First-principles data

zinc blende gallium(III) arsenide, H_i, net charge +1 e
functional: DFT-r2SCAN
minimum hydrogen–arsenic separation r_min: 1.54 Å
minimum hydrogen–gallium separation r_min: 1.85 Å
hydrogen–gallium separation for the 2nd through 4th closest neighboring gallium atoms: 3.16 Å
hydrogen–arsenic separation for the 2nd through 4th closest neighboring arsenic atoms: 3.23 Å

cubic aluminum arsenide, H_i, net charge +1 e
functional: DFT-PBEsol
minimum hydrogen–arsenic separation r_min: 1.56 Å
minimum hydrogen–aluminum separation r_min: 1.84 Å
distance between H and its 2nd closest neighboring Al atom: 3.12 Å
interatomic distance r(H–As) to the 2nd through 3rd closest As atoms: 3.20 Å
H–Al distance (3rd to 4th nearest Al atoms): 3.20 Å